Computed values

[PBEsol] TiAlCo2 (P4/mmm, No. 123) (remark: doubtful): mixing energy relative to TiCo and AlCo in the Pm-3m structure = -51.27 meV atom⁻¹
[r2SCAN+SOC] Ti3AlCo4 (Im-3m) (remark: doubtful): mixing energy relative to TiCo and AlCo in the Pm-3m structure = -23.75 meV atom⁻¹